Computed values

Within DD-PBE0 on HSE06 geometries, an Al–Ca defect pair (Al_Ga–Ca_Ga) in wurtzite gallium nitride [P6_3mc] (charge 0, spin 1/2, about C1 symmetry, nucleus: Ga with 4 N at 1.92 to 1.98 Å, 1.98 Å from the atom with the most spin) (remark: the isotropic part lacks core polarization) is found to have an isotropic ⁶⁹Ga hyperfine coupling a of -81.0 MHz and an axial ⁶⁹Ga hyperfine coupling b (A∥ = a + 2b) of -1.94 MHz.